Computed values

amorphous InGaZnO4 of low density (5.24 g/cm³), Zn atom (neighbours O at 1.87 and 1.91 Å; nearest metal In at 2.91 Å; 1.84 Å from the defect) at an O vacancy with one H 3.8 Å away (charge 0; as H on metal; the missing O was bonded to 1 In and 2 Zn; the metals nearest to the vacant site are Zn at 1.8 Å, In at 1.9 Å, Zn at 2.1 Å, Zn at 2.5 Å and Zn at 3.2 Å) / r2SCAN (remark: a learned potential made the glass; this form is never the stable one in HSE06) / s-orbital spin population in the atom's PAW sphere: 0.044 electrons / atomic p spin population (PAW sphere): 0.046 electrons / d-orbital spin population in the atom's PAW sphere: 0.010 electrons
amorphous 1:2:1 indium-gallium-zinc oxide, Ga atom (neighbours O at 1.84, 1.90 and 1.96 Å; nearest metal Zn at 3.18 Å; 1.79 Å from the defect) with the most spin in its sphere at an O vacancy holding one H (charge 0; as H on metal; the missing O was bonded to 1 In, 1 Ga and 1 Zn; nearest metals Ga at 1.8 Å, Zn at 2.2 Å, In at 2.5 Å, Zn at 3.2 Å and Ga at 3.2 Å) / r2SCAN (remark: a learned potential made the glass; this form is never the stable one in HSE06) / s-orbital spin population in the atom's PAW sphere: 0.145 electrons / atomic p spin population (PAW sphere): 0.095 electrons / d-orbital spin population in the atom's PAW sphere: 0.004 electrons
a-InZnO (In:Zn = 1:1), Zn atom (neighbours O at 1.87 and 1.91 Å; H at 1.66 Å; nearest metal Zn at 2.78 Å; 1.66 Å from the defect) at an O vacancy holding one H (charge 0; as H on metal; the missing O was bonded to 1 In and 2 Zn; nearest metals Zn at 1.8 Å, Zn at 1.9 Å, In at 2.7 Å, Zn at 3.2 Å and Zn at 3.7 Å) / r2SCAN (remark: a learned potential made the glass; this form is never the stable one in HSE06) / s-orbital spin population in the atom's PAW sphere: 0.000 electrons / atomic p spin population (PAW sphere): 0.012 electrons / d-orbital spin population in the atom's PAW sphere: 0.012 electrons
a-InGaO (In:Ga = 2:1), Ga atom (neighbours O at 1.85, 1.86 and 1.88 Å; H at 1.59 Å; nearest metal Ga at 3.04 Å; 1.59 Å from the defect) at an O vacancy with one H 2.7 Å away (charge 0; as H on metal; the missing O was bonded to 2 In and 2 Ga; the metals nearest to the vacant site are In at 1.9 Å, Ga at 2.1 Å, In at 2.2 Å, Ga at 2.5 Å and Ga at 3.6 Å) / LAK on r2SCAN geometries (remark: a learned potential made the glass; this form is never the stable one in HSE06) / s-orbital spin population in the atom's PAW sphere: 0.004 electrons / atomic p spin population (PAW sphere): 0.012 electrons / d-orbital spin population in the atom's PAW sphere: 0.003 electrons
amorphous 2:3:1 indium-gallium-zinc oxide, In atom (neighbours O at 2.06, 2.13, 2.14, 2.19, 2.26 and 2.53 Å; nearest metal Ga at 3.07 Å; 4.97 Å from the defect) at an O vacancy with one H 4.0 Å away (charge 0; as H on metal; the missing O was bonded to 2 In and 2 Ga; the metals nearest to the vacant site are In at 1.7 Å, Zn at 1.8 Å, Ga at 2.2 Å, Ga at 3.2 Å and Ga at 3.6 Å) / LAK on r2SCAN geometries (remark: a learned potential made the glass; it may ionize in a larger cell; this form is never the stable one in HSE06) / s-orbital spin population in the atom's PAW sphere: 0.003 electrons / atomic p spin population (PAW sphere): 0.001 electrons / d-orbital spin population in the atom's PAW sphere: 0.000 electrons
a-GaZnO (Ga:Zn = 5:1), H atom (neighbours Ga at 1.59 Å (which has 4 O); nearest O at 2.53 and 2.57 Å) at an O vacancy with one H 2.3 Å away (charge 0; as H on metal; the missing O was bonded to 3 Ga; the metals nearest to the vacant site are Ga at 1.6 Å, Ga at 1.7 Å, Ga at 1.9 Å, Zn at 3.2 Å and Ga at 3.3 Å) / LAK on r2SCAN geometries (remark: a learned potential made the glass; this form is never the stable one in HSE06) / s-orbital spin population in the atom's PAW sphere: 0.004 electrons
amorphous 4:1:1 indium-gallium-zinc oxide, In atom (neighbours O at 2.12, 2.13, 2.14, 2.14 and 2.15 Å; H at 2.07 Å; nearest metal Zn at 2.92 Å; 2.07 Å from the defect) at an O vacancy holding one H (charge 0; as H on metal; the missing O was bonded to 3 In; nearest metals Ga at 2.0 Å, In at 2.3 Å, In at 2.3 Å, In at 2.6 Å and In at 3.7 Å) / LAK on r2SCAN geometries (remark: a learned potential made the glass; the structure isn't a minimum in HSE06; it may ionize in a larger cell; this form is never the stable one in HSE06) / s-orbital spin population in the atom's PAW sphere: 0.004 electrons / atomic p spin population (PAW sphere): 0.010 electrons / d-orbital spin population in the atom's PAW sphere: 0.006 electrons
a-GaZnO (Ga:Zn = 2:1), Zn atom (neighbours O at 1.87, 1.95, 1.97 and 2.04 Å; nearest metal Ga at 2.95 Å; 4.42 Å from the defect) at an O vacancy holding one H (charge 0; as H on metal; the missing O was bonded to 3 Ga; nearest metals Ga at 1.7 Å, Ga at 2.0 Å, Ga at 2.0 Å, Zn at 3.5 Å and Ga at 3.5 Å) / HSE06 on r2SCAN geometries (remark: a learned potential made the glass; this form is never the stable one in HSE06) / s-orbital spin population in the atom's PAW sphere: 0.004 electrons / atomic p spin population (PAW sphere): 0.003 electrons / d-orbital spin population in the atom's PAW sphere: 0.001 electrons
amorphous In-Ga oxide (In:Ga = 1:2), In atom (neighbours O at 2.10, 2.10, 2.20, 2.21, 2.26 and 2.34 Å; nearest metal Ga at 3.08 Å; 4.64 Å from the defect) at an O vacancy holding one H (charge 0; as H on metal; the missing O was bonded to 1 In and 2 Ga; nearest metals Ga at 1.7 Å, In at 2.1 Å, Ga at 2.4 Å, In at 3.0 Å and Ga at 3.6 Å) / HSE06 on r2SCAN geometries (remark: a learned potential made the glass; it may ionize in a larger cell; this form is never the stable one in HSE06) / s-orbital spin population in the atom's PAW sphere: 0.003 electrons / atomic p spin population (PAW sphere): 0.002 electrons / d-orbital spin population in the atom's PAW sphere: 0.001 electrons
amorphous Ga-Zn oxide (Ga:Zn = 1:5), Ga atom (neighbours O at 1.82, 1.86 and 1.93 Å; nearest metal Zn at 2.57 Å; 1.89 Å from the defect) with the most spin in its sphere at an O vacancy holding one H (charge 0; as H on metal; the missing O was bonded to 1 Ga and 2 Zn; nearest metals Zn at 1.6 Å, Ga at 1.9 Å, Zn at 1.9 Å, Zn at 3.1 Å and Zn at 3.5 Å) / r2SCAN (remark: a learned potential made the glass; it may ionize in a larger cell; this form is never the stable one in HSE06) / s-orbital spin population in the atom's PAW sphere: 0.106 electrons / atomic p spin population (PAW sphere): 0.114 electrons / d-orbital spin population in the atom's PAW sphere: 0.013 electrons
amorphous 1:4:1 indium-gallium-zinc oxide, O atom (neighbours Zn at 1.86 Å (which has 4 O), Ga at 1.86 Å (5 O), Ga at 1.88 Å (3 O); 3.26 Å from the defect) at an O vacancy holding one H (charge 0; as H on metal; the missing O was bonded to 2 Ga and 1 Zn; nearest metals Ga at 1.8 Å, Ga at 1.9 Å, Zn at 2.1 Å, Zn at 3.5 Å and In at 3.7 Å) / r2SCAN (remark: a learned potential made the glass; it may ionize in a larger cell; this form is never the stable one in HSE06) / s-orbital spin population in the atom's PAW sphere: 0.008 electrons / atomic p spin population (PAW sphere): 0.052 electrons
a-InGaO (In:Ga = 1:5), In atom (neighbours O at 2.13, 2.13, 2.13, 2.14, 2.25 and 2.35 Å; nearest metal Ga at 3.15 Å; 4.86 Å from the defect) at an O vacancy holding one H (charge 0; as H on metal; the missing O was bonded to 1 In and 2 Ga; nearest metals Ga at 1.7 Å, In at 1.9 Å, Ga at 2.3 Å, Ga at 3.3 Å and In at 3.4 Å) / LAK on r2SCAN geometries (remark: a learned potential made the glass; this form is never the stable one in HSE06) / s-orbital spin population in the atom's PAW sphere: 0.003 electrons / atomic p spin population (PAW sphere): 0.002 electrons / d-orbital spin population in the atom's PAW sphere: 0.001 electrons
glassy Ga<sub>2</sub>O<sub>3</sub>, Ga atom (neighbours O at 1.86, 1.89 and 1.92 Å; nearest metal Ga at 2.82 Å; 3.09 Å from the defect) with the most spin in its sphere at an O vacancy holding one H (charge 0; as H on metal; the missing O was bonded to 3 Ga; nearest metals Ga at 1.8 Å, Ga at 2.3 Å, Ga at 2.8 Å, Ga at 3.1 Å and Ga at 3.6 Å) / LAK on r2SCAN geometries (remark: a learned potential made the glass; this form is never the stable one in HSE06) / s-orbital spin population in the atom's PAW sphere: 0.193 electrons / atomic p spin population (PAW sphere): 0.114 electrons / d-orbital spin population in the atom's PAW sphere: 0.003 electrons
amorphous 1:1:2 indium-gallium-zinc oxide, O atom (neighbours Zn at 1.95 Å (which has 4 O), In at 2.16 Å (5 O), In at 2.17 Å (5 O); 3.26 Å from the defect) at an O vacancy with one H 3.6 Å away (charge 0; as H on metal; the missing O was bonded to 1 In, 1 Ga and 2 Zn; the metals nearest to the vacant site are In at 2.0 Å, In at 2.0 Å, Zn at 2.1 Å, Ga at 2.6 Å and Zn at 3.3 Å) / r2SCAN (remark: a learned potential made the glass; it may ionize in a larger cell; this form is never the stable one in HSE06) / s-orbital spin population in the atom's PAW sphere: 0.009 electrons / atomic p spin population (PAW sphere): 0.040 electrons
a-InGaO (In:Ga = 3:1), Ga atom (neighbours O at 1.78, 1.83 and 1.87 Å; nearest metal Ga at 3.00 Å; 1.4 Å from the defect) with the most spin in its sphere at an O vacancy with one H 3.9 Å away (charge 0; as H on metal; the missing O was bonded to 1 In and 2 Ga; the metals nearest to the vacant site are Ga at 1.4 Å, In at 2.2 Å, In at 2.5 Å, In at 2.6 Å and In at 3.6 Å) / LAK on r2SCAN geometries (remark: a learned potential made the glass; this form is never the stable one in HSE06) / s-orbital spin population in the atom's PAW sphere: 0.062 electrons / atomic p spin population (PAW sphere): 0.097 electrons / d-orbital spin population in the atom's PAW sphere: 0.011 electrons
a-GaZnO (Ga:Zn = 1:1), Ga atom (neighbours O at 1.86, 1.86 and 1.89 Å; H at 1.69 Å; nearest metal Zn at 2.82 Å; 1.69 Å from the defect) at an O vacancy holding one H (charge 0; as H on metal; the missing O was bonded to 1 Ga and 2 Zn; nearest metals Ga at 1.7 Å, Zn at 2.0 Å, Zn at 2.1 Å, Ga at 2.9 Å and Zn at 3.3 Å) / LAK on r2SCAN geometries (remark: a learned potential made the glass; it may ionize in a larger cell; this form is never the stable one in HSE06) / s-orbital spin population in the atom's PAW sphere: 0.001 electrons / atomic p spin population (PAW sphere): 0.009 electrons / d-orbital spin population in the atom's PAW sphere: 0.011 electrons